{"formula": "Sc3SeO2", "sg": "Immm, orthorhombic", "xc": "MACE-MPA-0 (machine-learned potential)", "frequency of the lowest Γ-point optical mode (negative values denote imaginary frequencies) [cm^-1]": -164.9}
{"formula": "ordered AlSe0.5S0.5", "sg": "P3m1, trigonal", "case": "at the lattice parameters of Ga2SeS", "xc": "HSE06+D3", "frequency of the lowest Γ-point optical mode (negative values denote imaginary frequencies) [cm^-1]": 21.00}
{"formula": "gadolinium oxyfluoride", "sg": "P4/nmm, tetragonal", "xc": "SevenNet-0 (machine-learned potential)", "frequency of the lowest Γ-point optical mode (negative values denote imaginary frequencies) [cm^-1]": 79.89}
{"formula": "Sr3Al2As3P", "sg": "C2, monoclinic", "case": "-1.2% [100] uniaxial strain", "xc": "PET-OMat-S (machine-learned potential)", "frequency of the lowest Γ-point optical mode (negative values denote imaginary frequencies) [cm^-1]": 55.53}